Simulation summary

## gas-phase reaction Hf(NMe2)2(OH)2 → Hf(NMe2)2(OH) + OH
PBE0-D3(BJ) results
remark: not checked against measurements
bond strength as the dissociation enthalpy at T = 298 K: 527.8 kJ/mol
entropy of reaction, ΔS_rxn (T = 298 K, P = 1 bar): 143 J/(mol K)

## zinc-blende GaAs, Cr-for-Ga substitution, μ_tot(q = +1) = 2 μB, μ_tot(q = 0) = 3 μB
r2SCAN results
remark: may be a broken-symmetry spin state; from an extrapolated curve; such barriers missed their lab check, and real ones can be far lower
electron capture barrier Eb (classical, CCD, initial charge state q = +1): 0.82 eV

## vacancy of Te beside a vacancy of Te across the layer in free-standing monolayer 2H-MoTe2
rev-vdW-DF2 results
remark: not checked against measurements
Eb for neutral defects (positive = bound): 0.86 eV

## Mo [Im-3m, no. 229], N interstitial at the 1/2⟨111⟩ screw dislocation, b = 1/2⟨111⟩, line direction ⟨111⟩, defect spacing of 8.1 Å along the line
r2SCAN on PBEsol geometries results
remark: this method missed its lab check in other metals
defect–dislocation interaction energy, with attraction counted as positive: 1.41 eV

## amorphous Al2O3 with 7.2 OH per nm², reaction WCl5 → WCl4* + Cl*, 1.11 nm² cell
rev-vdW-DF2//r2SCAN+rVV10 results
remark: r2SCAN+rVV10 missed its lab check on barriers; a higher saddle may lie on the way; an unconfirmed saddle; one patch of a glass that a learned potential made; other bonds change too; the slab has a lower form
transition-state energy relative to the separated reactants: -1.46 eV

## lone Ag adatom on an octahedrally coordinated (1T) HfS2 monolayer, no chemical reaction with the support
HSE06+D3(BJ)//r2SCAN+rVV10 results
remark: the same calculation in r2SCAN+rVV10 missed its lab check; the program warned about an electronic state
energy gain on adsorption of an isolated atom, E(slab) + E(free atom) − E(adatom/slab): 1.39 eV

## the gas-phase dissociative ionization e⁻ + BH3(SMe2) → BH3⁺ + Me2S + 2 e⁻
PBE0-D3(BJ)//ωB97X-D3(BJ) results
remark: not checked against measurements
0 K thermochemical limit for the reaction: 12.99 eV

## charge-compensated Sc-doped tetragonal Hf0.5Zr0.5O2 (P42/nmc) with Sc on 6.25% of cation sites and vacancies on 1.56% of O sites, εxx = εyy = +1% referred to the polar phase's (111) plane, this phase's own lowest-energy orientation, one SQS realization, Hf15Zr15Sc2O63
HSE06 on r2SCAN+rVV10 geometries results
remark: the same calculation in r2SCAN+rVV10 missed its lab check
energy relative to the polar orthorhombic Pca2_1 film: 36.1 meV per formula unit

## crystalline Si3Ge (P-4m2) with 7.5×10²⁰ cm⁻³ of Sn impurities at 2.08% Si-site occupancy, ordered alloy, periodic array of neutral dopants, site beside 2 Si and 2 Ge, at the undoped r2SCAN lattice, site symmetry mm2, no spin-orbit coupling
HSE06 on r2SCAN geometries results
remark: not checked against measurements; another form is close in energy, and other methods may prefer it
energy of the conduction valley at 0.33 of the way from Γ to Z relative to the band edge (undoped host): 0.179 eV
change on doping in the energy of the conduction valley at 0.33 of the way from Γ to Z relative to the band edge: -0.002 eV

## HfO2 [Pca21], Ce on Hf's site
HSE06 results
remark: less sure for a partly filled d or f shell; the host's gap may be too narrow; not checked against measurements
acceptor ionization energy (-1/0): 3.54 eV
(-1/0) charge transition level below the CBM: 2.54 eV

## a vacancy of O at the 180° domain wall on (010) in polar orthorhombic (Pca21) Hf0.5Zr0.5O2, with the tetragonal pattern reversed and the polar layers in register, which is locally Pbca, cations ordered in planes that alternate along c, charge +1, defect at (0.25, 0.25, 0.25) of the non-polar parent's cell, 4-fold O site, one defect per 53 Å² of wall
r2SCAN+rVV10 results
remark: not checked against measurements; uncorrected for its images' field, which can attract the wall
defect-to-DW binding energy (positive means attraction): -0.001 eV
abs(E_domain 1 − E_domain 2) of the defect: 0.005 eV

## clean InN(11-20), reaction Si (adatom) + In (top layer) → Si (top layer) + In (adatom) (an adatom's exchange into the top layer), 1.40 nm² cell
r2SCAN+rVV10 results
remark: not checked against measurements
reaction energy (ΔE_rxn): -2.42 eV
reaction energy to the product at the most stable site found: -3.18 eV

## LaNi2Sn2 [I4/mmm, no. 139], at the r2SCAN equilibrium geometry
PBEsol results
a-axis ρ₀λ figure of merit in the constant-mean-free-path approximation: 13.4 ×10⁻¹⁶ Ω m²
resistivity–mean free path product for transport along c, constant-λ approximation: 10.2 ×10⁻¹⁶ Ω m²
resistivity-mean free path product ρλ in the constant-λ approximation (from the orientationally averaged conductivity): 12.1 ×10⁻¹⁶ Ω m²

## cuprite (Cu2O), Cl-for-O substitution adjacent to H in an interstitial position, lowest-energy structure taken separately for each charge
DD-r2SCAN results
remark: not checked against measurements
defect relaxation volume in charge state -1 at EF = E_VBM: -2.3 Å³
relaxation volume in charge state -1 with the Fermi level at the conduction band minimum: -5.6 Å³

## Al(CH3)F2 on Al-terminated γ-TiAl(110)
rev-vdW-DF2 results
nearest-neighbour distance from adsorbate Al to surface Al: 2.82 Å
shortest interfacial Al–Ti bond, adsorbate Al to surface Ti: 2.86 Å
shortest interfacial F–Al bond, adsorbate F to surface Al: 1.88 Å
length of the Al–C bond in the adsorbed state: 1.96 Å
length of the C–H bond in the adsorbed state: 1.10 Å
length of the Al–F bond in the adsorbed state: 1.86 Å

## antipolar orthorhombic (Pbca) ZrO2 with Ge on 12.5% of the cation sites, with the dopants filling adjacent cation planes in turn, normal to the polar phase's a axis, fully relaxed Zr28Ge4O64 supercell
r2SCAN+rVV10 results
CN_eff(Ge): 4.9
average first-shell bond length of Ge: 1.875 Å
CN_eff(Zr): 6.7
average first-shell bond length of Zr: 2.144 Å
CN_eff(O): 3.1
average first-shell bond length of O: 2.097 Å